With PET-OMat-S (machine-learned potential), we obtain for trigonal ordered Mg₀.₂₅Hg₀.₂₅Zn₀.₅Te in No. 156 a formation energy of -0.48 eV per atom.
Calculations on monoclinic InSn₂ in No. 12 with HSE06 (remark: doubtful: it includes the strain energy of another functional's geometry) yield a formation energy of 0.12 eV per atom.
Calculations on Cd4Zn2Al in I4/mmm with mBEEF (remark: doubtful: it includes the strain energy of another functional's geometry) yield a formation energy of 0.13 eV per atom.
With r2SCAN+rVV10+SOC, we obtain for orthorhombic AuAlS₂ in No. 49 a formation energy of -0.83 eV per atom.
Calculations on monoclinic BaAs₂P in No. 12 with HSE06 (remark: doubtful: it includes the strain energy of another functional's geometry) yield a formation energy of -0.75 eV per atom.
Calculations on La2ScAg in P4mm with PET-OMat-S (machine-learned potential) yield a formation energy of -0.11 eV per atom.
With MACE-MPA-0 (machine-learned potential), we obtain for orthorhombic V₂AlZn₅ in No. 21 a formation energy of 0.04 eV per atom.
Calculations on trigonal AgB in No. 164 with RPA@r2SCAN yield a formation energy of 0.45 eV per atom.
Calculations on monoclinic MoW₂Ru₃Ni₆ in No. 12 with r2SCAN yield a formation energy of -0.01 eV per atom.
Calculations on orthorhombic SrTlAlTeSe₃ in No. 39 with PBEsol yield a formation energy of -0.89 eV per atom.
Calculations on tetragonal NbIr₂Cu in No. 123 with RPA@r2SCAN yield a formation energy of -0.36 eV per atom.
With PET-OMAD-S (machine-learned potential), we obtain for Sc3CdGa2 in P4/mmm a formation energy of -0.55 eV per atom.